Q: What does DFT-r2SCAN give for Y2Mg3 in P4/mmm?
A: The magnetisation is 0.002 T and the spin polarisation at Fermi level is -4 %.

Task: estimate the DFT-r2SCAN result for MgMnAu$_2$ in P4/mmm, #123.
Answer: magnetisation 0.75 T and spin polarisation at Fermi level -22 %

Q: What does r2SCAN+rVV10 give for LiCe5Te8 in C2?
A: The magnetisation is 0.027 T.

Q: What does DFT-r2SCAN give for MnAu$_2$ in I4/mmm, #139?
A: The magnetisation is 0.98 T and the spin polarisation at Fermi level is -14 %.
Measurements on it find a saturation moment per atom of 1.16 μB (tetragonal, in a saturating field, field-induced ferromagnetic state, extrapolated to infinite field and 0 K, magnetization).

Q: What does DFT-r2SCAN give for Fe$_5$GaAl$_2$ in I4/mmm, #139?
A: The magnetisation is 1.40 T and the spin polarisation at Fermi level is -44 %.

Q: What does DFT-r2SCAN give for U$_2$AsON in P3m1, #156?
A: The magnetisation is 0.52 T and the spin polarisation at Fermi level is 100 %.

Task: estimate the r2SCAN+rVV10 result for Rb$_4$YNp$_3$S$_8$ in R$\bar{3}$m, #166.
Answer: magnetisation 0.31 T

Q: What does r2SCAN+U give for Co3TeO8 in P63mc?
A: The magnetisation is 0.095 T.

Task: estimate the DFT-r2SCAN result for Ca3Ni7Pd2 in R-3m.
Answer: magnetisation 0.18 T and spin polarisation at Fermi level -51 %

Task: estimate the DFT-r2SCAN result for ZrCo$_2$Cu in P4/mmm, #123.
Answer: magnetisation 0.18 T and spin polarisation at Fermi level -84 %

Q: What does DFT-r2SCAN give for Pd7Zn in Fm-3m?
A: The magnetisation is 0.11 T and the spin polarisation at Fermi level is -31 %.

Q: What does r2SCAN+U+rVV10 give for K$_3$AgMn$_2$Br$_9$ in P$\bar{3}$m1, #164?
A: The magnetisation is 0.24 T and the spin polarisation at Fermi level is 100 %.

Task: estimate the DFT-r2SCAN result for Mn3Pd12Sb in P4/mmm.
Answer: magnetisation 0.71 T and spin polarisation at Fermi level -38 %

Q: What does DFT-r2SCAN give for PuRhH$_4$ in Cmcm, #63?
A: The magnetisation is 1.10 T and the spin polarisation at Fermi level is 5 %.

Q: What does DFT-r2SCAN give for Co3Ni4Ir2 in C2/m?
A: The magnetisation is 1.20 T and the spin polarisation at Fermi level is -61 %.

Task: estimate the r2SCAN+U result for K$_2$Ni$_3$F$_8$ in C2/m, #12.
Answer: magnetisation 0.36 T

Task: estimate the DFT-r2SCAN result for Hf$_4$Ni$_{15}$Ga in P4/mmm, #123.
Answer: magnetisation 0.012 T and spin polarisation at Fermi level -61 %

Q: What does DFT-r2SCAN give for Fe$_3$Ni$_4$Pd in Pmma, #51?
A: The magnetisation is 1.50 T and the spin polarisation at Fermi level is -41 %.

Q: What does DFT-r2SCAN give for Sc$_4$Ag$_3$ in I4/mmm, #139?
A: The magnetisation is 0.23 T and the spin polarisation at Fermi level is 30 %.

Q: What does r2SCAN+U give for Co2Mn3Cr(PO4)6 in P1?
A: The magnetisation is 0.19 T.

Q: What does r2SCAN+U+rVV10 give for thallium manganese iron chloride (TlMnFe₂Cl₈) in #1?
A: The magnetisation is 0.15 T.

Task: estimate the DFT-r2SCAN result for Ca$_3$ThPu$_2$N$_6$ in C2/m, #12.
Answer: magnetisation 0.49 T

Q: What does r2SCAN+rVV10 give for cerium silver bromide (CeAg₃Br₈) in #166?
A: The magnetisation is 0.034 T and the spin polarisation at Fermi level is -90 %.

Q: What does DFT-r2SCAN give for BaMg$_4$Ag$_2$Au in R$\bar{3}$m, #166?
A: The magnetisation is 0.025 T and the spin polarisation at Fermi level is 11 %.

Q: What does DFT-r2SCAN give for Ba$_4$Sr$_3$Ca$_2$ in C2/m, #12?
A: The magnetisation is 0.010 T.

Q: What does DFT-r2SCAN give for MoFe$_4$ in I4/mmm, #139?
A: The magnetisation is 1.76 T and the spin polarisation at Fermi level is 5 %.

Task: estimate the r2SCAN+rVV10 result for Tl₂UCl₅F in #8.
Answer: magnetisation 0.092 T

Q: What does DFT-r2SCAN give for Na4Ce3InS8 in R-3m?
A: The magnetisation is 0.029 T and the spin polarisation at Fermi level is 23 %.

Task: estimate the r2SCAN+rVV10 result for Fr$_2$Pa$_2$S$_5$ in Cmce, #64.
Answer: magnetisation 0.092 T

Task: estimate the DFT-r2SCAN result for Fe8Ga in I4/mmm.
Answer: magnetisation 2.26 T and spin polarisation at Fermi level -41 %

Task: estimate the DFT-r2SCAN result for V3Co5 in Cmmm.
Answer: magnetisation 0.59 T and spin polarisation at Fermi level 61 %

Q: What does DFT-r2SCAN give for LiHgCdF$_6$ in P312, #149?
A: The magnetisation is 0.097 T and the spin polarisation at Fermi level is -100 %.